First-principles data

formula  space group  system  theory  remark  result
Ni6IrPd  Fm-3m  -  r²SCAN  -  G-modulus 96 GPa; Young's modulus 250 GPa
WSi2O7  No. 90  -  r²SCAN  -  mass density 3.89 g/cm³; E_hull (compound itself excluded from the hull) 42 meV per atom; cohesive energy 6.41 eV atom⁻¹
Y2WO6 (yttrium oxytungstate)  No. 19  (1 2 0) facet  r²SCAN+rVV10  about 0.3 eV less on a face of like energy  E_vac − E_CBM (semilocal DFT) 3.21 eV; ionization energy (IE) calculated with a semilocal XC functional 7.11 eV
MgBeTe2  Pna21  -  r²SCAN+rVV10  -  bulk modulus B0 48 GPa